Simulation summary

Ag1 Al23 Sn12 Te12 (#1), gap: own, wavelength: 1550, thickness: 500 by r2SCAN with independent particles and HSEsol's gap → polarization-dependent absorption edge shift 0.08 eV, optical absorption coefficient α at 1550 nm 0.78 per μm, maximum theoretical power conversion efficiency (PCE) of a solar absorber layer 500 nm thick 18.7 %, IPA optical dielectric constant 11.94